{"formula": "monoclinic C2HgN2Se2", "sg": "P21/c", "case": "-3% strain along the [010] axis, no transverse cell relaxation", "xc": "rVV10", "directional harmonic mean hole mass ⟨1/mh*⟩⁻¹ [m0]": 1.177, "strain energy per atom [meV atom⁻¹]": 1.355, "uniaxial stress σ (positive in tension) [GPa]": -0.703}
{"formula": "Sn3Hg3Se2Te4", "sg": "C2/m", "case": "C2/m order with 50% unlike pairs", "xc": "PET-OMAD-S (machine-learned potential)", "remark": "without LO-TO splitting", "highest optical phonon frequency at Γ [cm⁻¹]": 134}
{"formula": "A15 Fe", "sg": "Pm-3n", "xc": "DFT (r2SCAN)", "mean density of states in a window of roughly ±0.2 eV centred on EF [states/eV per atom]": 0.765, "spin polarization near EF [%]": -67.77, "Voigt–Reuss–Hill shear modulus [GPa]": 73.72, "polycrystalline Young's modulus (Hill) [GPa]": 192.6, "second-order elastic constant C11 [GPa]": 345.9, "second-order elastic constant C12 [GPa]": 75.78, "lab value": "Fe (bcc, Im-3m): shear modulus 83 GPa, Young's modulus 211.4 GPa"}
{"formula": "monoclinic Ru4Cu3Al3", "sg": "Cm", "xc": "DFT (r2SCAN)", "mean density of states in a window of roughly ±0.2 eV centred on EF [states/eV per atom]": 0.859}
{"formula": "Nb5Mo4", "sg": "P-3m1", "xc": "TM", "mean density of states in a window of roughly ±0.2 eV centred on EF [states/eV per atom]": 0.644}
{"formula": "trigonal Ge3S2Te4", "sg": "P3m1", "case": "(0001)-plane biaxial strain: -1%", "xc": "hybrid DFT (HSE06)", "calculated Eg [eV]": 0.00}
{"formula": "rhombohedral ScPd2Ga4", "sg": "R-3m", "xc": "optB88-vdW", "remark": "doubtful: it includes the strain energy of another functional's geometry", "ΔHf [eV per atom]": -0.56}
{"formula": "monoclinic ZrTi2Ta6", "sg": "C2/m", "xc": "DFT-PBEsol", "average volume per atom [A^3/atom]": 17.8}
{"formula": "ScGa2AlN4", "sg": "Pmm2", "xc": "WC", "ΔHf [eV per atom]": -0.99}
{"formula": "A15 Nb3Al", "case": "-1% axial strain in the [001] direction", "xc": "HISS", "mean density of states in a window of roughly ±0.2 eV centred on EF [states/eV per atom]": 0.841, "strain energy per atom [meV atom⁻¹]": -2.869, "uniaxial stress σ (positive in tension) [GPa]": 1.661}
{"formula": "HgB4O7", "sg": "Cmcm", "xc": "hybrid DFT (HSE06)", "calculated Eg [eV]": 4.77}
{"formula": "trigonal Hf3Pt2NiGe3", "sg": "P3m1", "xc": "DFT (r2SCAN)", "average volume per atom [A^3/atom]": 18.4}
{"formula": "Fe5Pt4Ni", "sg": "P4/mmm", "xc": "DFT (r2SCAN)", "mean density of states in a window of roughly ±0.2 eV centred on EF [states/eV per atom]": 0.657, "spin polarization near EF [%]": -58.52, "Voigt–Reuss–Hill shear modulus [GPa]": 87.08, "polycrystalline Young's modulus (Hill) [GPa]": 230.2, "second-order elastic constant C11 [GPa]": 387.2, "second-order elastic constant C12 [GPa]": 100.6}
{"formula": "tetragonal Rb2LiAuH6", "sg": "I4/mmm", "xc": "hybrid DFT (HSE06)", "calculated direct gap Eg,dir [eV]": 3.877, "directional harmonic mean hole mass ⟨1/mh*⟩⁻¹ [m0]": 0.862}
{"formula": "rhombohedral Ga4In3N7", "sg": "R3m", "xc": "PET-OMat-S (machine-learned potential)", "average volume per atom [A^3/atom]": 11.2}
{"formula": "orthorhombic GaAl3P2As2", "sg": "Amm2", "case": "(010)-plane biaxial strain: -2.4%", "xc": "LAK", "calculated Eg [eV]": 1.77}